Computed values

According to band alignment in G0W0 (on r2SCAN's bands), the (11-1) surface of SnZrO₄ [P2/c] (remark: about 0.5 eV less on a face of like energy) has an ionisation energy by G0W0 of 8.94 eV and an electron affinity by G0W0 at the most stable face of 3.21 eV.
At the G0W0@r2SCAN, with the vacuum from r2SCAN level, the (100) surface of strontium germanate [P2₁/c] shows an electron affinity by G0W0 at the most stable face of 2.61 eV and an ionisation energy by G0W0 at the most stable face of 8.80 eV.
According to r2SCAN+rVV10, the (110) surface of Hf₃PSe₃ [I4₁32] has a surface energy of 0.96 J/m².
According to derived from HSE06, and from the study of a defect (r2SCAN+rVV10, against HSE06's band edges), an aluminum atom occupying a titanium lattice site in Ti₃Pb₂O₈ [C2/m] has a distance of the dopant's acceptor level from the nearer band edge of 0.33 eV.